First-principles data

| Compound | Space group | System | Functional | Result |
|---|---|---|---|---|
| LiSrBi | Pnma | (101) facet, terminated by Bi over 2 Sr | r2SCAN+rVV10 | change in distance of the outermost Bi atoms from the slab midplane on relaxation -0.12 Å |
| BaIn2P2 | P21/m | (100) facet, terminated by In over P | r2SCAN+rVV10 | change in distance of the outermost In atoms from the slab midplane on relaxation -0.51 Å |
| WOF3 | P212121 | (101) facet, terminated by F over a half layer of F, F, F and W | r2SCAN+U | change in distance of the outermost F atoms from the slab midplane on relaxation -0.06 Å |
| Li2In | Cmcm | (001) facet, terminated by Li2In over Li2In | r2SCAN | change in distance of the outermost In atoms from the slab midplane on relaxation -0.05 Å |
| Ba4GaO | P21/m | (010) surface, ending in Ba over Ba2GaO | r2SCAN | change in distance of the outermost Ba atoms from the slab midplane on relaxation -0.23 Å |
| NbRhP | Pnma | (210) surface, ending in P over Nb | r2SCAN | change in distance of the outermost P atoms from the slab midplane on relaxation -0.03 Å |
| AgCuPSe4 | I-4 | (100) facet, terminated by Se over Se and AgCuP | r2SCAN+rVV10 | change in distance of the outermost Se atoms from the slab midplane on relaxation -0.34 Å |
| Ho2O2S | P-3m1 | (0001) surface, ending in O over Ho | r2SCAN | change in distance of the outermost O atoms from the slab midplane on relaxation 0.01 Å |